DFT results

* interstitial Si near the interface of HfO2/SiO2 on Si(001), 1.7 Å into the amorphous SiO2 from interface 2, the first interface of SiO2 with HfO2, bonded to 2 O at charge +2, bonded to 3 O + 1 Si at charge 0: HSE06 (remark: one site in one model; this method missed its lab check) A_iso(29Si) of the atom with the highest spin population, q = +1 -128.6 MHz
* O vacancy with added 2 H near the interface of SiO2 on Si(001) (model 3), 1.8 Å from interface 1 on the amorphous SiO2 side: HSE06 (remark: one site in one model; the passivant doesn't stay bonded at the defect; this method missed its lab check) A_iso(29Si) of the atom with the highest spin population, q = +1 -74.1 MHz